1. tetragonal CsOs$_{2}$O$_{6}$ (I4$_{1}$/amd, No. 141), Cs-site Rb (RbCs), 1 in 4: DFT-PBE lattice constant a 7.254 Å, lattice constant c 10.27 Å, mean distance from the doped site to its 6 nearest neighbours 3.161 Å, change in volume per atom -0.466 %